First-principles data

- single Ru adatom on the Ru_0.75Pd_0.25 surface alloy on Ru(0001) (alloyed in the top layer only): r2SCAN+rVV10 (remark: the added element's arrangement is assumed) nearest Ru neighbor distance at the minimum-energy binding site 2.35 Å, adatom height at the lowest-energy site, relative to the outermost atom of the clean surface 1.45 Å, Bader charge at the most stable site -0.04 e, adatom local spin magnetic moment, magnitude, by Hirshfeld analysis at the energetically most favourable site 0.00 μB